First-principles data

crystal & system & theory & remark & change in initial-state Si 2p binding energy caused by the defect at one atom 1.5 Å from its centre [eV] & change in initial-state Si 2p binding energy caused by the defect at one atom 2.3 Å from its centre [eV] & change in initial-state O 1s binding energy caused by the defect at one atom 2.6 Å from its centre [eV] & change in initial-state O 1s binding energy caused by the defect at one atom 2.7 Å from its centre [eV] & change in initial-state Si 2p binding energy caused by the defect at one atom 3.0 Å from its centre [eV] & change in initial-state O 1s binding energy caused by the defect at one atom 3.2 Å from its centre [eV] \\
\hline
SiO2 on Si(001) (model 2) & interstitial H (charge 0; spin moment 1 μB; 1.9 Å into the Si from the interface; nearest its centre are H at 0.0 Å, Si at 1.5 Å and Si at 2.3 Å) in a stack & PBEsol on HSE06 geometries & atoms' shifts narrowly missed their lab check; one small model of the interface & -0.38 & -0.17 & -0.17 & 0.01 & -0.04 & 0.18 \\